r2SCAN+U gives NiAl5O6(OH)6 (Pmc21) (remark: the magnetic order is undecided) a net moment of 0.04 μB/atom. r2SCAN+rVV10 predicts that CrSe2 (P-3m1) has a net moment of 0.77 μB/atom. r²SCAN predicts that Ag2Nb2S5 (Pnma) has a net moment of 0.00 μB/atom. HSE gives Li25MnO13 (C2/m) a net moment of 0.10 μB/atom. r²SCAN predicts that In2Al (Immm) has a net moment of 0.00 μB/atom. GGA-PBEsol predicts that VMo (Pm-3m) has a net moment of 0.00 μB/atom. r²SCAN predicts that In2Ge3N4 (P-1) has a net moment of 0.00 μB/atom. r2SCAN+rVV10 gives Ge3As6S (P2/m) a net moment of 0.00 μB/atom. r²SCAN predicts that Mg2Sc3ZrON5 (Pm) has a net moment of 0.00 μB/atom. r²SCAN gives Sr5PtC2S2 (Cm) a net moment of 0.00 μB/atom. r²SCAN predicts that Cd3Be2O5 (P42/mnm) has a net moment of 0.00 μB/atom. r²SCAN gives YMo5 (Cmcm) a net moment of 0.01 μB/atom. r²SCAN gives NiPd2Zn (P4/mmm) (remark: the magnetic order is undecided) a net moment of 0.24 μB/atom. r²SCAN gives CuSi3 (Cmmm) a net moment of 0.00 μB/atom. r2SCAN+U predicts that KSr2Ni2O6 (C2) has a net moment of 0.00 μB/atom. r²SCAN gives Fe2Pd (I4/mmm) a net moment of 2.12 μB/atom.